Relaxed structures from a DFT study of Ga on As's site near the interface of Al2O3 on In0.5Ga0.5As(110)

They can include metastable forms and reference structures, such as a clean host or a free molecule. Learned potentials proposed many of the starting structures, and made any amorphous part.

A periodic cell (Al120As107Ga61H8In48O180), relaxed in HSE06:
524
Lattice="11.849 12.4576 0 -11.849 12.4576 0 0.4713 -0.3127 30.4117" pbc="T T T"
As 1.616 4.109 0.163
As -4.509 8.243 0.172
As 1.583 8.204 0.202
As 7.347 8.257 0.175
As 1.591 16.563 0.17
As 1.597 20.675 0.218
As -10.236 12.422 0.328
As 1.557 12.392 0.342
As -4.039 16.602 0.446
As 7.807 16.564 0.403
Ga 3.059 6.169 0.495
Ga 3.05 18.62 0.505
Ga -2.969 6.432 0.644
Ga 9.078 14.34 0.616
Ga -2.925 10.015 0.714
Ga 8.929 10.037 0.701
Ga -2.788 14.363 0.655
Ga -2.956 18.918 0.669
As -4.115 12.272 0.831
As 7.73 12.274 0.811
Ga -9.148 10.281 0.869
Ga 2.676 10.269 0.861
Ga -9.124 14.535 0.899
Ga 2.672 14.511 0.893
H -3.297 12.281 2.109
H 8.528 12.289 2.102
In 0.192 4.107 2.368
In 0.232 8.19 2.449
In 0.18 16.569 2.383
In -5.815 8.182 2.462
In 6.038 8.192 2.458
In -11.709 12.34 2.502
In 0.118 12.326 2.531
In -5.754 16.606 2.502
In 6.083 16.585 2.469
In 0.248 20.663 2.467
As -1.389 2.009 2.627
As 4.414 6.146 2.581
As -1.448 6.169 2.561
As -7.462 10.231 2.643
As 4.375 10.228 2.625
As 4.413 14.545 2.614
As -7.405 14.554 2.635
As -1.436 18.646 2.581
As 4.412 18.593 2.587
As -1.428 22.684 2.632
As -1.443 10.209 2.654
In -6.028 12.372 2.696
In 5.804 12.373 2.663
As -1.394 14.466 2.657
As 1.658 4.083 4.584
Ga -2.865 6.143 4.632
As -4.27 8.199 4.598
As 1.697 8.18 4.625
As 7.584 8.213 4.591
Ga 8.954 10.281 4.639
As -10.156 12.366 4.631
As 1.683 12.359 4.646
As 7.552 12.366 4.638
Ga 8.956 14.438 4.642
As -4.226 16.533 4.632
As 1.649 16.543 4.593
As 7.606 16.522 4.609
Ga -2.857 18.619 4.647
As 1.706 20.645 4.648
Ga 3.093 6.117 4.658
Ga -8.81 10.273 4.729
Ga -2.905 10.269 4.666
Ga 3.03 10.267 4.713
As -4.291 12.362 4.681
Ga -2.892 14.439 4.669
Ga -8.813 14.476 4.7
Ga 3.02 14.476 4.694
Ga 3.092 18.573 4.672
As -1.536 1.975 6.723
In 0.064 4.048 6.667
As -1.533 6.12 6.719
As 4.42 6.116 6.732
In -5.845 8.188 6.705
In 0.057 8.195 6.666
In 6.011 8.194 6.698
As -1.53 10.281 6.716
In 0.07 12.356 6.709
In 5.987 12.373 6.734
In 11.926 12.369 6.692
As -1.531 14.426 6.744
In -5.824 16.509 6.724
In 0.05 16.517 6.675
In 6.01 16.508 6.71
As -1.527 18.599 6.731
In 0.071 20.668 6.697
As -1.521 22.752 6.687
As -7.43 10.274 6.774
As 4.416 10.276 6.751
In -5.85 12.363 6.79
As -7.441 14.445 6.764
As 4.386 14.448 6.757
As 4.407 18.574 6.756
Ga 8.958 10.281 8.749
As 1.628 4.04 8.778
Ga -2.897 6.109 8.803
Ga 3.008 6.107 8.764
As -4.256 8.188 8.791
As 1.639 8.187 8.752
As 7.599 8.198 8.783
Ga -8.834 10.26 8.821
Ga -2.895 10.272 8.787
Ga 3.009 10.261 8.795
As -10.194 12.348 8.783
As 1.642 12.346 8.801
As 7.585 12.36 8.786
Ga -8.839 14.435 8.822
Ga -2.884 14.414 8.84
Ga 8.95 14.432 8.818
Ga 2.964 14.456 8.805
As -4.237 16.497 8.814
As 1.598 16.52 8.791
As 7.567 16.502 8.822
Ga -2.88 18.581 8.821
Ga 2.994 18.582 8.797
As 1.625 20.657 8.809
As -4.265 12.346 8.866
As 4.412 6.098 10.791
In 0.054 8.186 10.837
As 4.404 10.259 10.833
In 5.894 12.407 10.779
As -1.573 22.73 10.817
As -1.54 1.956 10.909
In 0.065 4.022 10.891
As -1.538 6.1 10.886
In -5.864 8.168 10.864
In 5.986 8.175 10.853
As -7.451 10.239 10.876
As -1.551 10.266 10.855
In -5.894 12.345 10.932
In 0.068 12.336 10.899
In 11.903 12.329 10.857
As -7.45 14.437 10.886
As -1.55 14.403 10.943
As 4.312 14.461 10.878
In -5.839 16.485 10.886
In 0.046 16.481 10.917
In 5.938 16.505 10.899
As -1.547 18.562 10.922
As 4.341 18.594 10.869
In 0.044 20.664 10.913
Ga 3.082 6.101 12.849
Ga 8.803 10.323 12.805
As -10.055 12.33 12.845
As 7.426 12.403 12.844
As 1.719 4.044 12.94
Ga -2.958 6.074 12.932
As 1.69 8.163 12.879
As 7.536 8.156 12.949
Ga 3.092 10.221 12.924
Ga -3.013 10.278 12.86
Ga 2.959 18.617 12.932
As -4.319 8.155 12.977
Ga -8.791 10.2 12.957
As 1.713 12.294 12.957
Ga -8.769 14.427 12.988
Ga -2.944 14.379 13.027
Ga 3.051 14.398 13.027
Ga 8.911 14.39 12.986
As -4.347 16.444 13.046
As 1.679 16.489 12.982
As 7.525 16.471 12.993
Ga -2.978 18.52 12.97
As -4.374 12.346 13.056
As 1.506 20.704 13.087
In 11.926 12.264 14.738
In -0.057 8.188 14.821
As -1.618 10.238 14.837
As -1.32 2.002 14.94
Ga 9.881 10.749 14.884
In -0.007 12.278 14.917
In 0.164 4.101 15.03
As -1.549 6.063 14.959
As 4.349 6.069 14.972
As 4.448 10.184 15.021
As -1.425 14.43 15.017
As 4.324 18.516 14.993
As -1.567 18.571 15.005
In -5.893 8.103 15.097
In 6.016 8.094 15.089
As -7.414 10.236 15.057
In 6.122 12.252 15.127
In 5.986 16.438 15.137
In 0.105 16.537 15.065
In -0.393 20.944 15.083
As -7.509 14.323 15.189
As 4.441 14.35 15.156
In -5.93 16.414 15.184
In -5.716 12.322 15.368
As 8.322 11.968 16.644
Ga 2.579 6.361 16.666
Ga 2.524 18.766 16.672
Ga -9.117 9.879 16.8
Ga 2.737 9.957 16.779
Ga -2.937 10.186 16.913
Ga -2.875 5.893 17.041
Ga 9.095 9.666 16.967
As -10.291 12.148 17.001
As 1.647 12.224 16.962
Ga 2.804 14.404 17.029
As -3.982 16.141 17.018
As 7.932 16.094 16.99
As 1.068 8.195 17.088
Ga -9.124 14.464 17.081
Ga -2.893 18.322 17.073
As -4.289 7.973 17.201
As 1.048 20.624 17.158
As 1.448 4.196 17.332
As 7.491 7.845 17.328
Ga -2.274 14.134 17.34
Ga 9.789 14.109 17.284
As 1.44 16.603 17.33
As -4.063 12.343 17.428
H -8.345 9.501 18.231
H 3.484 9.542 18.222
O 3.587 6.696 18.254
O -1.513 9.989 18.272
H 7.166 16.182 18.298
O 3.519 19.12 18.273
O -1.387 22.423 18.345
H -4.692 16.235 18.355
O -1.019 2.787 18.488
O -1.128 15.29 18.482
Al -0.384 23.88 18.517
O -1.902 5.494 18.858
O 10.583 12.875 18.873
O -8.408 13.958 18.908
O 3.368 13.958 18.892
O -1.913 18.033 18.878
O -1.368 12.956 18.985
Al -0.52 4.411 19.126
O -6.821 16.619 19.114
O 4.987 16.572 19.112
Al -0.564 16.893 19.1
Al -0.861 11.352 19.174
Al -9.625 12.597 19.343
Al 2.105 12.608 19.312
Al 3.87 5.417 19.402
Al 3.898 8.037 19.384
Al 3.823 17.826 19.402
Al 3.871 20.453 19.396
Al -4.782 8.461 19.639
O -6.578 9.098 19.599
O 5.293 9.143 19.556
O 5.928 11.915 19.581
Al 7.117 8.632 19.717
Al -2.095 9.125 19.722
O -3.78 9.891 19.695
O 0.873 23.651 19.748
O 8.051 10.112 19.836
O 0.77 11.189 19.751
Al -0.646 1.746 19.935
O -3.054 7.677 19.861
O -2.984 20.318 19.935
Al -1.971 21.756 19.875
Al -0.688 14.295 19.956
Al -7.769 15.243 19.966
Al 4.032 15.191 19.972
O -5.537 11.627 20.089
O 2.838 4.187 20.192
Al -2.847 6.045 20.25
Al 4.891 10.745 20.224
O -8.558 11.29 20.238
O 3.178 11.295 20.21
O 2.811 16.61 20.229
O 1.157 1.36 20.265
O 2.291 8.383 20.285
O 1.098 13.839 20.265
Al -2.829 18.652 20.267
O 0.699 5.722 20.391
O 4.58 6.689 20.427
Al -6.906 10.637 20.401
O -5.864 14.845 20.414
O 5.973 14.82 20.44
Al 6.241 16.531 20.375
Al -5.553 16.58 20.368
O 0.727 18.202 20.437
O 4.579 19.094 20.408
O 2.337 20.852 20.354
O -4.497 5.426 20.515
Al 1.892 10.11 20.505
O -4.474 17.978 20.521
Al 1.95 22.579 20.564
O -0.559 8.563 20.658
O -1.768 10.775 20.743
Al 6.313 13.145 20.655
O -0.89 16.095 20.745
O -0.885 3.584 20.753
Al -3.733 11.238 20.755
Al -5.497 13.207 20.757
O -0.469 21.048 20.776
Al 0.806 7.424 20.854
Al 0.853 19.883 20.921
O 10.146 10.721 21.009
Al 8.461 11.205 21.09
O 8.04 12.95 21.111
O -3.772 13.035 21.104
Al 1.703 4.68 21.449
O -5.095 7.98 21.42
O 6.771 8.065 21.452
Al 1.684 17.118 21.49
Al -5.934 6.393 21.566
Al 5.943 6.462 21.559
O 10.652 13.6 21.626
O 3.56 14.623 21.648
O -8.238 14.678 21.641
O -1.173 13.675 21.669
Al 1.932 1.842 21.765
Al 1.867 14.283 21.779
O -6.402 17.077 21.848
O -2.007 5.946 21.858
Al -0.651 9.981 21.948
O 5.413 17.047 21.866
O -1.987 18.47 21.874
O 5.062 10.285 22.002
O 5.291 12.904 22.035
O 1.2 9.977 22.128
O -6.574 12.918 22.071
Al -0.543 22.431 22.093
Al -1.615 4.219 22.23
O -6.823 10.225 22.155
Al -2.818 13.921 22.232
Al 9.006 13.876 22.227
Al -1.617 16.731 22.229
O 1.296 22.49 22.207
O -4.062 10.529 22.395
O 1.211 3.259 22.47
O 1.164 15.699 22.511
Al -5.343 9.28 22.574
Al 6.509 9.387 22.6
O 7.817 10.6 22.611
O 8.774 15.606 22.61
O -3.076 15.656 22.604
O 2.651 5.492 22.688
O 0.594 7.109 22.679
O 2.641 17.94 22.722
O 0.62 19.576 22.742
O -10.345 13.005 22.914
O 1.423 13 22.947
Al -0.289 0.445 22.974
Al -1.193 7.18 22.973
Al -0.373 12.911 23.043
Al 4.858 14.449 22.954
Al -6.982 14.481 22.98
Al -1.166 19.671 23.024
O 5.201 6.662 23.14
Al 4.745 11.643 23.149
O 5.19 19.103 23.147
O -1.407 8.909 23.161
Al 4.356 5.091 23.293
O -0.794 11.271 23.275
Al -7.046 11.662 23.258
Al 4.336 17.526 23.315
O -1.332 21.389 23.301
O 11.158 11.309 23.409
O -0.656 4.431 23.685
Al 1.964 9.689 23.685
O -2.88 12.941 23.706
O -0.692 16.885 23.711
O 2.901 8.22 23.815
O 9.004 12.983 23.766
Al 2.014 22.175 23.786
Al 1.985 6.66 23.889
Al -3.857 11.431 23.942
O 6.446 14.42 23.89
O -5.355 14.474 23.877
Al 1.995 19.116 23.932
O 2.92 20.685 23.883
O -7.518 15.934 24.013
O 4.296 15.904 24.012
O 3.21 10.917 24.085
O 4.089 13.216 24.118
O -7.707 13.251 24.15
Al 7.598 15.732 24.11
Al -4.211 15.809 24.108
O -0.523 1.653 24.241
Al 0.588 3.087 24.231
O -5.674 8.753 24.199
O 6.117 8.784 24.194
O -8.607 10.97 24.17
Al 7.904 11.568 24.245
O -5.55 11.742 24.198
O 6.155 11.663 24.181
Al 0.477 15.494 24.28
Al 4.539 7.699 24.383
O -0.65 14.053 24.351
Al 4.558 20.136 24.411
Al -9.449 13.055 24.47
Al 2.35 13.073 24.468
O -1.697 6.736 24.597
Al -1.116 10.066 24.574
O 6.956 17.2 24.646
O -1.707 19.182 24.624
O -4.894 17.251 24.652
Al -1.099 22.572 24.687
O 2.13 2.288 24.911
O 3.616 6.065 24.883
O 0.709 9.715 24.891
O -2.96 10.314 24.944
O 2.071 14.741 24.945
O 3.63 18.511 24.91
O 8.912 10.355 25.045
O 0.746 22.203 24.983
Al 9.784 13.899 25.11
Al -0.582 5.368 25.233
Al -2.318 13.781 25.225
Al 5.826 13.056 25.285
Al -5.794 13.187 25.264
O -2.994 15.422 25.348
O 8.867 15.385 25.323
Al -0.593 17.827 25.262
O 0.93 6.429 25.368
O 0.934 18.882 25.405
Al -8.099 15.297 25.548
Al 3.693 15.309 25.55
O 0.29 3.869 25.813
O 0.251 16.326 25.848
Al -5.262 8.518 25.912
Al 6.55 8.527 25.902
Al 3.305 11.031 25.917
O 7.548 12.734 25.901
Al -8.49 11.096 26.014
O -9.747 12.338 26.047
O 2.068 12.291 26.013
O -4.089 12.979 25.952
O -4.298 7.014 26.06
Al -2.548 7.046 26.13
O -6.991 8.184 26.134
O 4.818 8.191 26.12
O -4.311 19.5 26.064
Al -2.561 19.505 26.152
O -6.874 11.504 26.319
O 4.885 11.512 26.322
O -6.799 14.3 26.329
O 4.937 14.267 26.338
Al -4.982 17.799 26.283
Al 6.874 17.774 26.269
O -1.059 10.325 26.351
O -1.041 22.782 26.478
Al 3.8 5.653 26.613
Al 3.807 18.105 26.643
O 3.022 4.022 26.709
O -1.624 5.659 26.725
O 2.996 16.491 26.725
O 2.519 9.726 26.792
Al 0.659 9.957 26.75
Al -2.837 10.12 26.769
Al 8.988 10.097 26.834
O 10.162 13.875 26.799
O -1.63 18.128 26.763
Al 0.702 22.426 26.821
O -4.676 9.836 26.917
O 7.119 9.83 26.941
O -1.741 13.906 26.875
O 2.571 22.224 26.86
O 5.385 5.468 27.059
Al 1.19 6.833 27.123
Al 8.996 15.501 27.117
O 5.398 17.896 27.062
Al 1.354 3.695 27.221
Al -2.842 15.546 27.152
Al 1.329 16.151 27.24
Al 1.213 19.295 27.151
O -2.379 8.382 27.261
O -2.389 20.827 27.297
O 2.902 6.983 27.421
O 2.931 19.458 27.437
Al 3.73 8.585 27.496
O -4.103 16.795 27.48
O 7.755 16.761 27.456
Al 3.782 21.057 27.518
O 0.311 8.289 27.569
Al 7.85 12.76 27.647
O 0.34 20.75 27.609
Al 5.725 10.748 27.692
Al -6.045 10.76 27.69
Al -3.884 12.833 27.715
O 0.974 2.01 27.802
Al -10.049 12.82 27.828
Al 1.757 12.8 27.785
O 0.949 14.454 27.8
O 0.753 5.28 27.924
O 0.507 11.477 27.937
O -2.742 11.49 27.959
O 9.053 11.497 27.973
O 0.765 17.749 27.95
O 0.547 23.961 27.967
Al -6.852 13.688 28.076
Al 4.921 13.681 28.092
Al -0.737 1.865 28.204
Al -0.753 14.337 28.248
O 8.03 14.414 28.155
O -1.443 3.504 28.266
Al -0.984 5.21 28.317
O 6.239 12.341 28.314
O -5.518 12.364 28.291
O -8.415 13.023 28.265
O 3.36 13.026 28.305
O -3.777 14.48 28.268
O -1.428 15.99 28.317
Al -0.97 17.691 28.35
O -7.051 9.599 28.478
O 4.713 9.593 28.474
Al -1.175 8.257 28.606
Al -1.16 20.723 28.621
Al 10.73 11.494 28.722
Al -1.106 11.494 28.786
Al -4.875 15.8 28.849
Al 6.969 15.755 28.804
O 5.442 15.042 28.994
O -6.392 15.052 29.009
O -1.343 6.6 29.32
O -1.324 19.077 29.356
O -1.269 9.816 29.476
O -1.148 13.181 29.498
O 10.697 13.181 29.455
O -1.273 22.295 29.464
H 4.598 5.871 29.751
H 4.584 18.311 29.755
